First-principles data

formula  symmetry  case  theory  resistivity times mean free path, ρλ (in the basal plane) [10⁻¹⁶ Ω m²]  resistivity times mean free path, ρλ (along c) [10⁻¹⁶ Ω m²]
GaPt2Sc  P4/mmm, No. 123  -  DFT (r2SCAN)  8.657  205.6
AuLiPtTi  I-4m2, No. 119  -  DFT (r2SCAN)  8.382  8.359
MgSrZn2  R-3m, No. 166  on the lattice of SrMgCu2  DFT (r2SCAN)  10.34  20.83
AgGaZr  I4mm, No. 107  -  DFT (r2SCAN)  14.05  24.49